Computed values

Task: estimate the GGA-PBEsol result for strontium peroxide (I41/amd, #141) (remark: doubtful).
Answer: D(E) averaged from about 0.4 eV below to about 0.4 eV above E_F 0.448 states/eV per atom

Task: estimate the revTPSS result for C5GeSn6 (Cm, #8).
Answer: D(E) averaged from about 0.4 eV below to about 0.4 eV above E_F 0.086 states/eV per atom

Task: estimate the WC result for As2GaIn6P5 (I4mm, #107) (+1.6% (001) biaxial strain) (remark: doubtful: the average over energy may be far from the value at the Fermi level itself, and can even change the other way).
Answer: D(E) averaged from about 0.4 eV below to about 0.4 eV above E_F 0.464 states/eV per atom

Task: estimate the GGA-PBE result for Ta4AlC3 (P63/mmc) (+2.4% biaxial strain in the (0001) plane, other dimensions held).
Answer: D(E) averaged from about 0.4 eV below to about 0.4 eV above E_F 0.308 states/eV per atom